DFT results

monoclinic HfO2 in P21/c, Si on Hf's site, charge +1, spin 1/2, about C1 symmetry, nucleus: Hf with 7 O at 2.02 to 2.39 Å, 2.07 Å from the atom with the most spin
functional: DD-PBE0 on HSE06 geometries
remark: the isotropic part lacks core polarization
A$_{iso}$(¹⁷⁷Hf): -22.1 MHz
¹⁷⁷Hf anisotropic hyperfine parameter b (A∥ = a + 2b): -0.94 MHz

HfZrO4 in Pc, C on O's site next to a vacancy of O, polar orthorhombic phase, Hf and Zr in alternate (001) planes, charge +3, spin 1/2, on the O site with 1 Hf and 2 Zr at a mean 2.11 Å and the O site with 2 Hf and 1 Zr at a mean 2.11 Å, about C1 symmetry, nucleus: Hf with 5 O at 2.05 to 2.11 Å and 1 C at 2.19 Å, 2.19 Å from the atom with the most spin
functional: PBEsol on HSE06 geometries
remark: the isotropic part lacks core polarization
A$_{iso}$(¹⁷⁷Hf): 110 MHz
¹⁷⁷Hf anisotropic hyperfine parameter b (A∥ = a + 2b): 14.3 MHz